First-principles data

| Crystal | Space group | Case | Method | Remark | Result |
|---|---|---|---|---|---|
| tetradymite (Bi<sub>2</sub>Te<sub>2</sub>S) | - | (0001) facet, slab: large | the study of adsorption in HSE06+D4 (starting from r2SCAN+rVV10's structures) | - | CO adsorption energy (HSE06+D4) -0.10 eV |
| LiTeBr<sub>4</sub> | Cccm, #66 | - | r2SCAN+rVV10 | - | cell volume per atom 29 Å³/atom |
| copper nickel chromium oxide CuNiCr<sub>2</sub>O<sub>8</sub> | C2/m, #12 | - | r2SCAN+U+rVV10 | the magnetic order is undecided | largest local moment 1.64 μB; net magnetization 0.00 T; lowest energy among non-FM spin configurations, referenced to FM -22 meV per magnetic atom |
| MgPd<sub>2</sub>Sn<sub>2</sub> intermetallic | Pmmn, #59 | (100) facet | r2SCAN | - | work function φ 4.5 eV |
| hafnium aluminum carbide Hf<sub>3</sub>AlC | Cmcm, #63 | (010) facet | r2SCAN | - | ΔE_H* (r2SCAN) -0.661 eV |
| Ba<sub>2</sub>Cu<sub>2</sub>Ga intermetallic | R-3m, #166 | - | r2SCAN | - | cell volume per atom 31 Å³/atom |
| indium tin selenide In<sub>2</sub>SnSe<sub>4</sub> | Fddd, #70 | - | HSE06 | - | theoretical band gap 1.8 eV |
| Zr6Sb2N | C2/m | (40-1) surface | r2SCAN | - | work function φ 4.1 eV |
| barium tetratitanate (BaTi<sub>4</sub>O<sub>9</sub>) | Pmmn, #59 | point defect Ga<sub>i</sub> | r2SCAN, against HSE06's band edges | - | ionization energy of the deepest defect level, measured from the nearer band edge 0.63 eV |
| Li<sub>3</sub>Rh<sub>2</sub>Bi<sub>2</sub> intermetallic | R3m, #160 | (01-15) facet | r2SCAN | - | γ<sub>surf</sub> 0.8 J/m2 |
| WMnPt<sub>6</sub> intermetallic | P4/mmm, #123 | - | r2SCAN | - | E<sub>form</sub> -0.4 eV atom⁻¹ |
| barium cadmium oxide BaCdO<sub>2</sub> | Pnma, #62 | neutral point defect V<sub>Cd</sub> | r2SCAN | - | net magnetic moment of the vacancy supercell relative to the pristine supercell 1.3 μB |
| bismuth indium oxide BiInO<sub>4</sub> | P2/c, #13 | - | HSE06+D3 | - | magnetic moment 0.0 μB per atom |
| chalcopyrite lithium gallium telluride | - | - | the study of doping limits (r2SCAN, against HSE06's band edges) | - | depth of the n-type pinning level below the bottom of the conduction band 0.85 eV; Fermi-level limit for hole doping, measured upward from the top of the valence band 0.18 eV; doping limit (lesser of n-type and p-type) 0.18 eV |
| sodium tin selenide Na<sub>2</sub>Sn<sub>2</sub>Se<sub>3</sub> | P2<sub>1</sub>/c, #14 | - | r2SCAN+rVV10 | - | cell volume per atom 27 Å³/atom |
| Zr<sub>6</sub>CoBi<sub>2</sub> intermetallic | P-62m, #189 | (10-10) facet, spin-paired calculation | r2SCAN | - | γ<sub>surf</sub> 1.3 J/m2 |